DFT results

formula & symmetry & method & result & experiment \\
\hline
Mg3SSeTe & Imm2 & DFT-PBEsol & density 3.192 g/cm³; mean distance to the nearest neighbour 2.559 Å; lattice constant a 4.272 Å; lattice constant b 4.275 Å; lattice constant c 17.75 Å; mean distance from the Mg site to its 4 nearest neighbours 2.603 Å & - \\
Ba2Hf2Bi3Br3 & P-6m2, #187 & DFT-PBEsol & density 7.859 g/cm³; mean distance to the nearest neighbour 3.023 Å; lattice constant a 7.568 Å; lattice constant c 6.383 Å; mean distance from the Bi site to its 2 nearest neighbours 2.882 Å & - \\
NiCu3 & Cmme, #67 & DFT-PBEsol & density 9.300 g/cm³; mean distance to the nearest neighbour 2.418 Å; lattice constant a 2.674 Å; lattice constant b 4.078 Å; lattice constant c 16.33 Å; mean distance from the Ni site to its 14 nearest neighbours 2.578 Å & - \\
Cu2Al3 & P-3m1 & DFT-PBEsol & density 4.758 g/cm³; mean distance to the nearest neighbour 2.458 Å; lattice constant a 4.100 Å; lattice constant c 4.987 Å; mean distance from the Cu site to its 11 nearest neighbours 2.606 Å & a = 4.106, c = 5.094 Å (τ3) \\